First-principles data

Calculations on CH₃N on the (111) surface of iridium with rev-vdW-DF2 yield a total net Bader charge summed over the adsorbate atoms of -0.44 e, a work-function difference between the surface with and without the adsorbate, one adsorbate per 1.03 nm² of -0.61 eV and a top harmonic vibrational frequency of the adsorbed species of 3006 cm-1.
With rev-vdW-DF2, we obtain for Ru(ads) on Ru(0001) (I precoverage: 5.9 atoms per nm²) (cell cross-section 1.02 nm^2) a total net Bader charge summed over the adsorbate atoms of 0.11 e, a work-function difference between the surface with and without the adsorbate of 0.02 eV and a top harmonic vibrational frequency of the adsorbed species of 203 cm-1.
Calculations on BuSH adsorbed on TiN(111), with a full layer of NH in the places of the next N (coverage 1.08 per nm², intact) with r²SCAN+rVV10 (remark: an idealized termination) yield a q_ads (Bader, net) of -0.01 e and a ΔΦ_ads of 0.29 eV.
With rev-vdW-DF2, we obtain for CH₂N on the (110) surface of molybdenum a total net Bader charge summed over the adsorbate atoms of -0.99 e, a work-function difference between the surface with and without the adsorbate, one adsorbate per 1.12 nm² of -0.17 eV and a top harmonic vibrational frequency of the adsorbed species of 3054 cm-1.
Calculations on tricarbonyl(2,3-dimethylbutadiene)ruthenium adsorbed on α-cristobalite SiO2(101) with 2.4 OSiMe3 and 2.4 OH per nm² (coverage 0.61 per nm², intact) with r²SCAN+rVV10 (remark: distant slab atoms move, so it may depend on the cell's size; one of several forms of this termination) yield a q_ads (Bader, net) of -0.01 e and a vacuum energy level shift on adsorption of -0.14 eV.
Calculations on SnCl₄ on Si(100)-(2×1) where every dimer carries one OH on one atom and one H on the other, the OH always on the same side of the row (adsorbed without dissociation, 0.85/nm²) with r²SCAN+rVV10 (remark: at best metastable, as a reacted form is lower in r2SCAN+rVV10) yield a q_ads (Bader, net) of -0.08 e and a vacuum energy level shift on adsorption of 0.83 eV.
Calculations on (1,3-cyclohexadiene)(methylcyclopentadienyl)iridium adsorbed on bare Cu(111) (adsorbed without dissociation, 0.67/nm²) with r²SCAN+rVV10 yield a q_ads (Bader, net) of 0.06 e and a ΔΦ_ads of -0.75 eV.
With r²SCAN+rVV10, we obtain for NH2 adsorbed on hydroxylated monoclinic HfO2(-111), with 2.3 terminal OH, 2.3 bridging OH and 2.3 H2O per nm² (coverage 0.76 per nm², intact) a q_ads (Bader, net) of -0.05 e, a vacuum energy level shift on adsorption of -0.34 eV and an unsigned net spin moment of the adsorbate by Hirshfeld population analysis of 0.79 Bohr magnetons.